Computed values

freestanding ZrO2 membrane with (001) faces and 6 cation layers, derived from the polar oIII polymorph (Pca2_1), polar axis ∥ c, H2O adsorbed on both sides (3 per side per 27 Å² cell), the positive side losing 1 H⁺ per cell to the negative side; HSE06 on r2SCAN+rVV10 geometries (remark: not checked against measurements; rough, as the bare film leaves this phase); ΔE per cell for H2O uptake by the bare film (ΔE < 0 is favorable): -5.491 eV
unsupported 6-cation-layer Hf0.5Zr0.5O2 (001) slab cleaved from the tetragonal P42/nmc phase, indices on the 3.6×3.6×5.2 Å cell, Hf/Zr in alternate planes, per face and 26 Å² cell 1 × (3 O swapped for 2 N); r2SCAN+rVV10 (remark: not checked against measurements; the film left that phase as it relaxed, and what it became depends on the search; the bare film is only metastable); reaction energy per 3 O replaced by 2 N in the bare film, consuming NH3 and releasing H2O (negative if favorable): 5.347 eV
freestanding HfO2 membrane with (101) faces and 8 cation layers, derived from the polar oIII polymorph (Pca2_1), Ps along c, 1 × (Cl⁻ on the + face, H⁺ on the − face) adsorbed per cell of area 36 Å²; LDA on r2SCAN+rVV10 geometries (remark: not checked against measurements; the bare film is only metastable); total-energy change per pair of compensating surface charges, relative to the bare film, with HCl consumed (negative if favored): -3.928 eV